Calculated properties

Task: estimate the r²SCAN result for Li2AgPb (space group F-43m).
Answer: reflectivity (450 nm) 38 %, reflectivity (550 nm) 11 %, reflectivity (633 nm) 62 % and reflectivity (650 nm) 68 %

Q: What does r²SCAN give for NbPd2Ag (space group P4/mmm)?
A: The Pd quadrupolar coupling magnitude is 15.3 MHz, the highest ν_NQR(Pd) is 4.60 MHz, the principal component of the electric field gradient at the silver site is 0.66 ×10²¹ V/m² and the EFG asymmetry parameter η at the Ag site is 0.00.